Calculated properties

- Pt4S3Se5 in P3m1, P3m1 order with 38% unlike pairs: PET-OMat-S (machine-learned potential) (remark: doubtful: it includes the strain energy of another functional's geometry) E_form -0.37 eV per atom
- rhombohedral SnBiSbTe₄ in #160: DFT (LDA) E_form -0.20 eV per atom
- Lu5Cr2B2C5 in Cmmm: DFT-PBE E_form -0.23 eV per atom
- monoclinic Cd₃Zn₅O₈ in #6: DFT-PBEsol (remark: doubtful: it includes the strain energy of another functional's geometry) E_form -1.28 eV per atom
- orthorhombic Pb₂ScNbO₆ in #25: DFT-PBE (remark: doubtful: it includes the strain energy of another functional's geometry) E_form -2.27 eV per atom
- Au2CdMnCl6 in R3: DFT-PBEsol E_form -0.63 eV per atom
- cubic Re₃SnC in #221: optB86b-vdW E_form 0.49 eV per atom
- GaAl2P3 in Imm2: PET-OMAD-S (machine-learned potential) E_form -0.51 eV per atom
- W2S3Se in P2/m: MACE-MPA-0+D3(BJ) (machine-learned potential) E_form -0.86 eV per atom
- trigonal SnHgZnTe₃ in #156: PBE+D3 (remark: doubtful: it includes the strain energy of another functional's geometry) E_form -0.15 eV per atom
- HfWO4 in P21: DFT-PBEsol (remark: doubtful: it includes the strain energy of another functional's geometry) E_form -2.57 eV per atom
- pyrite-type PtBi2 in Pa-3: DFT (r2SCAN) E_form -0.26 eV per atom
- cubic AgCuAuSn in #216: DFT-PBEsol E_form 0.01 eV per atom
- monoclinic SiGe₅Sb₈ in #6: DFT-PBEsol E_form 0.30 eV per atom
- hexagonal CdYPd in #189: SevenNet-0 (machine-learned potential) E_form -0.71 eV per atom
- monoclinic CuSbI₄ in #10: MACE-MPA-0+D3(BJ) (machine-learned potential) E_form -0.49 eV per atom